r2SCAN+rVV10 gives a free-standing (100) film of 6 cation layers cut from antipolar orthorhombic (Pbca) Hf0.5Zr0.5O2 (indexed on a 10.0 × 5.2 × 5.1 Å cell, Hf and Zr in alternate planes, in-plane lattice relaxed, with areas as cut, bare) (remark: not checked against measurements) a lower principal in-plane strain from the bulk's lattice (positive if tensile) of -0.52 %, a higher principal in-plane strain from the bulk's lattice (positive if tensile) of 1.17 % and an energy gained by relaxing the in-plane lattice of 4.5 meV per cation.